DFT results

Within r2SCAN + T-matrix and Boltzmann transport, Cu_{In} in zincblende indium(III) phosphide (No. 216) (charge -2, no free-carrier scattering, 1e20 defects/cm³, 300 K, relaxation-time approximation) (remark: this method missed its lab check on dopants that give free carriers; the defect's scattering is probably a little low; the change in the bonds probably reaches beyond the atoms calculated) is found to have a 50% accumulation frequency of the lattice thermal conductivity of 1.3 THz and a mean free path below which phonons carry 50% of the heat of 540 nm.

Y_{C} in diamond (carbon) (charge -1, no free-carrier scattering, 1e20 defects/cm³, 300 K, relaxation-time approximation) was studied in r2SCAN + T-matrix and Boltzmann transport (remark: this method missed its lab check on dopants that give free carriers), where its 50% accumulation frequency of the lattice thermal conductivity equals 11 THz and its mean free path below which phonons carry 50% of the heat equals 130 nm.

Ir_{Si} in diamond cubic silicon (neutral, 1 unpaired electron, 1e20 defects/cm³, 300 K, relaxation-time approximation) was studied in HSE06 (partly with r2SCAN force constants) + T-matrix and Boltzmann transport (remark: the same calculation in r2SCAN missed its lab check; leaves out scattering by the defect's spin or reorientation; rough, as its electronic state depends on the k-points), where its 50% accumulation frequency of the lattice thermal conductivity equals 4.1 THz and its mean free path below which phonons carry 50% of the heat equals 59 nm.

O_{C} in 4H-silicon carbide (4H polytype, hexagonal (h) C site, charge +2, no free-carrier scattering, 1e20 defects/cm³, 300 K, relaxation-time approximation) was studied in HSE06 (partly with r2SCAN force constants) + T-matrix and Boltzmann transport (remark: the same calculation in r2SCAN missed its lab check on dopants that give free carriers; the defect's scattering is probably a little low), where its 50% accumulation frequency of the lattice thermal conductivity equals 3.3 THz and its mean free path below which phonons carry 50% of the heat equals 1000 nm.

Within PBEsol (partly with r2SCAN force constants) + T-matrix and Boltzmann transport, Al_{i} in ZB gallium(III) arsenide (charge +1, no free-carrier scattering, 1e20 defects/cm³, 300 K, relaxation-time approximation) (remark: the same calculation in r2SCAN missed its lab check on dopants that give free carriers; the defect's scattering is probably a little low) is found to have a 50% accumulation frequency of the lattice thermal conductivity of 1.2 THz and a mean free path below which phonons carry 50% of the heat of 310 nm.

Ge on Al's site in α-Al2O3 (R-3c) (charge -1, no free-carrier scattering, 1e20 defects/cm³, 300 K, relaxation-time approximation) was studied in PBEsol (partly with r2SCAN force constants) + T-matrix and Boltzmann transport (remark: the same calculation in r2SCAN missed its lab check on dopants that give free carriers; the defect's scattering is probably a little low), where its 50% accumulation frequency of the lattice thermal conductivity equals 4.3 THz and its mean free path below which phonons carry 50% of the heat equals 39 nm.

Within HSE06 (partly with r2SCAN force constants) + T-matrix and Boltzmann transport, P_{Zn} in wurtzite zinc(II) oxide (No. 186) (charge +3, no free-carrier scattering, 1e20 defects/cm³, 300 K, relaxation-time approximation) (remark: the same calculation in r2SCAN missed its lab check on dopants that give free carriers; the defect's scattering is probably a little low) is found to have a 50% accumulation frequency of the lattice thermal conductivity of 1.4 THz and a mean free path below which phonons carry 50% of the heat of 240 nm.

Within HSE06 (partly with r2SCAN force constants) + T-matrix and Boltzmann transport, Cl_{O} in rutile germania (charge +1, no free-carrier scattering, 1e20 defects/cm³, 300 K, relaxation-time approximation) (remark: the same calculation in r2SCAN missed its lab check on dopants that give free carriers; the defect's scattering is probably a little low; rough, as an atom is too loosely held to be harmonic) is found to have a 50% accumulation frequency of the lattice thermal conductivity of 4.1 THz and a mean free path below which phonons carry 50% of the heat of 56 nm.

Ge_{As} in c-boron arsenide (charge -1, no free-carrier scattering, 1e20 defects/cm³, 300 K, relaxation-time approximation) was studied in HSE06 (partly with r2SCAN force constants) + T-matrix and Boltzmann transport (remark: the same calculation in r2SCAN missed its lab check on dopants that give free carriers; the change in the bonds probably reaches beyond the atoms calculated), where its 50% accumulation frequency of the lattice thermal conductivity equals 5.4 THz and its mean free path below which phonons carry 50% of the heat equals 610 nm.

N on Sb's site in AlSb (F-43m) (neutral, 1e20 defects/cm³, 300 K, relaxation-time approximation) was studied in PBEsol (partly with r2SCAN force constants) + T-matrix and Boltzmann transport (remark: the same calculation in r2SCAN missed its lab check), where its 50% accumulation frequency of the lattice thermal conductivity equals 0.95 THz and its mean free path below which phonons carry 50% of the heat equals 760 nm.

Within PBEsol (partly with r2SCAN force constants) + T-matrix and Boltzmann transport, Mg_{Ge} in zincblende Ge0.5Si0.5 (ordered model, neutral, 2 unpaired electrons, 1e20 defects/cm³, 300 K, relaxation-time approximation) (remark: the same calculation in r2SCAN missed its lab check; leaves out scattering by the defect's spin or reorientation; the change in the bonds probably reaches beyond the atoms calculated; rough, as its electronic state depends on the k-points; the real, disordered material conducts heat much less well) is found to have a 50% accumulation frequency of the lattice thermal conductivity of 1.3 THz and a mean free path below which phonons carry 50% of the heat of 660 nm.

C_{B} in c-boron phosphide (neutral, 1 unpaired electron, 1e20 defects/cm³, 300 K, relaxation-time approximation) was studied in HSE06 (partly with r2SCAN force constants) + T-matrix and Boltzmann transport (remark: the same calculation in r2SCAN missed its lab check; leaves out scattering by the defect's spin or reorientation; from a small supercell, whose images affect the defect strongly), where its 50% accumulation frequency of the lattice thermal conductivity equals 5.4 THz and its mean free path below which phonons carry 50% of the heat equals 610 nm.

O_{i} in B3 aluminum arsenide (charge -2, no free-carrier scattering, 1e20 defects/cm³, 300 K, relaxation-time approximation) was studied in PBEsol (partly with r2SCAN force constants) + T-matrix and Boltzmann transport (remark: the same calculation in r2SCAN missed its lab check on dopants that give free carriers; the defect's scattering is probably a little low), where its 50% accumulation frequency of the lattice thermal conductivity equals 1.4 THz and its mean free path below which phonons carry 50% of the heat equals 450 nm.

Gallium vacancies in wurtzite gallium(III) nitride (charge -3, no free-carrier scattering, 1e20 defects/cm³, 300 K, relaxation-time approximation) was studied in HSE06 (partly with r2SCAN force constants) + T-matrix and Boltzmann transport (remark: the same calculation in r2SCAN missed its lab check on dopants that give free carriers; the defect's scattering is probably a little low; a lower structure may have been missed; this charge state may not be the stable one), where its 50% accumulation frequency of the lattice thermal conductivity equals 1.8 THz and its mean free path below which phonons carry 50% of the heat equals 910 nm.

Within PBEsol (partly with r2SCAN force constants) + T-matrix and Boltzmann transport, Sn_{Ga} in zincblende gallium(III) phosphide (charge +1, no free-carrier scattering, 1e20 defects/cm³, 300 K, relaxation-time approximation) (remark: the same calculation in r2SCAN missed its lab check on dopants that give free carriers; the defect's scattering is probably a little low) is found to have a 50% accumulation frequency of the lattice thermal conductivity of 1.6 THz and a mean free path below which phonons carry 50% of the heat of 540 nm.

S_{P} in zincblende aluminium phosphide (charge +1, no free-carrier scattering, 1e20 defects/cm³, 300 K, relaxation-time approximation) was studied in r2SCAN + T-matrix and Boltzmann transport (remark: this method missed its lab check on dopants that give free carriers; the defect's scattering is probably a little low), where its 50% accumulation frequency of the lattice thermal conductivity equals 3.2 THz and its mean free path below which phonons carry 50% of the heat equals 190 nm.

Within r2SCAN + T-matrix and Boltzmann transport, P_{Hf} in monoclinic hafnia (charge -1, P relaxed off the site, no free-carrier scattering, 1e20 defects/cm³, 300 K, relaxation-time approximation) (remark: this method missed its lab check on dopants that give free carriers; the defect's scattering is probably a little low; the host's anharmonic force constants fit less well than usual) is found to have a 50% accumulation frequency of the lattice thermal conductivity of 2.1 THz and a mean free path below which phonons carry 50% of the heat of 39 nm.

Within HSE06 (partly with r2SCAN force constants) + T-matrix and Boltzmann transport, H_{N} in c-boron nitride (charge +2, no free-carrier scattering, 1e20 defects/cm³, 300 K, relaxation-time approximation) (remark: the same calculation in r2SCAN missed its lab check on dopants that give free carriers; the defect's scattering is probably a little low; from a small supercell, whose images affect the defect strongly; rough, as a distortion around the defect is nearly unstable) is found to have a 50% accumulation frequency of the lattice thermal conductivity of 6.0 THz and a mean free path below which phonons carry 50% of the heat of 480 nm.

Within HSE06 (partly with r2SCAN force constants) + T-matrix and Boltzmann transport, H on N's site in wurtzite AlN (P63mc) (charge +2, no free-carrier scattering, 1e20 defects/cm³, 300 K, relaxation-time approximation) (remark: the same calculation in r2SCAN missed its lab check on dopants that give free carriers; the defect's scattering is probably a little low) is found to have a 50% accumulation frequency of the lattice thermal conductivity of 3.1 THz and a mean free path below which phonons carry 50% of the heat of 740 nm.

Within PBEsol (partly with r2SCAN force constants) + T-matrix and Boltzmann transport, F on Sb's site in zinc-blende GaSb (F-43m) (neutral, F relaxed off the site, like an interstitial beside a vacancy, 1e20 defects/cm³, 300 K, relaxation-time approximation) (remark: the same calculation in r2SCAN missed its lab check; from a small supercell, whose images affect the defect strongly; the host's gap nearly or wholly closes in this functional; sensitive to a small gap between the defect's levels) is found to have a 50% accumulation frequency of the lattice thermal conductivity of 0.75 THz and a mean free path below which phonons carry 50% of the heat of 300 nm.

Within PBEsol (partly with r2SCAN force constants) + T-matrix and Boltzmann transport, Sn on Si's site in β-Si3N4 (P63/m) (neutral, 1e20 defects/cm³, 300 K, relaxation-time approximation) (remark: the same calculation in r2SCAN missed its lab check; may not be converged in the phonon mesh; this method makes the pure crystal's conductivity far too high) is found to have a 50% accumulation frequency of the lattice thermal conductivity of 3.6 THz and a mean free path below which phonons carry 50% of the heat of 53 nm.

Within HSE06 (partly with r2SCAN force constants) + T-matrix and Boltzmann transport, Li_{Mg} in rocksalt magnesia (charge -1, no free-carrier scattering, 1e20 defects/cm³, 300 K, relaxation-time approximation) (remark: the same calculation in r2SCAN missed its lab check on dopants that give free carriers; the defect's scattering is probably a little low) is found to have a 50% accumulation frequency of the lattice thermal conductivity of 6.1 THz and a mean free path below which phonons carry 50% of the heat of 41 nm.

Within r2SCAN + T-matrix and Boltzmann transport, Si on In's site in ZnInGaO4 (R3m) (ordered model, charge +1, no free-carrier scattering, 1e20 defects/cm³, 300 K, relaxation-time approximation) (remark: this method missed its lab check on dopants that give free carriers; the defect's scattering is probably a little low; the real, disordered material conducts heat much less well) is found to have a 50% accumulation frequency of the lattice thermal conductivity of 1.6 THz and a mean free path below which phonons carry 50% of the heat of 220 nm.

As_{i} in cubic indium(III) oxide (charge +3, no free-carrier scattering, 1e20 defects/cm³, 300 K, relaxation-time approximation) was studied in PBEsol (partly with r2SCAN force constants) + T-matrix and Boltzmann transport (remark: the same calculation in r2SCAN missed its lab check on dopants that give free carriers; the defect's scattering is probably a little low; rough, as an atom is too loosely held to be harmonic), where its 50% accumulation frequency of the lattice thermal conductivity equals 1.9 THz and its mean free path below which phonons carry 50% of the heat equals 20 nm.